First-principles data

[r2SCAN+rVV10] Bi₂OS₂(001) grown on GaP(100): W_sep = 0.734 J m⁻², shortest film–substrate distance = 2.43 Å, dipole-induced potential shift at the interface = -0.462 eV